Ba<sub>9</sub>In<sub>4</sub> intermetallic (space group I4/m) / r2SCAN+rVV10 (remark: the magnetic order is undecided) / maximum local moment m<sub>max</sub>: 0.07 μB / saturation magnetization: 0.01 T / magnitude of the spin polarisation P at the Fermi energy: 8 %
Zr<sub>5</sub>O<sub>2</sub>N (space group C2/c), Se<sub>i</sub> / r2SCAN (remark: with the framework broken) / binding energy E<sub>b</sub> of one inserted Se atom: -0.01 eV
Bi2WO6 (space group C2/m), neutral O vacancy / r2SCAN / total magnetic moment difference (cell with one vacancy minus perfect cell): 0.00 μB
zirconium nickel arsenide (ZrNi<sub>3</sub>As<sub>2</sub>) (space group C2/m) / r2SCAN+rVV10 / cell volume per atom: 13.7 Å^3/atom